According to HSEsol, a neutral Si vacancy (site 2 of 2) in Sn5Ge5Si2 in Cm (36-atom cell) (remark: doubtful: a label or description may not fit the structure that was computed) has a DOS near E_F (about ±0.4 eV) of 0.157 states/eV per atom.
According to PBEsol, a Li_Pd center in Ba₄Pd₃ in I4̄3d (1/12 substitution) has a DOS near E_F (about ±0.4 eV) of 0.556 states/eV per atom.
According to SG4, a neutral Al_Ti center in TiMoAlN in P3̄m1 (32-atom host supercell) has a DOS near E_F (about ±0.4 eV) of 0.612 states/eV per atom.
According to PBEsol, a Mo_W center in Nb₅WC₃ in P3m1 (1/4 substitution) has a DOS near E_F (about ±0.4 eV) of 0.454 states/eV per atom.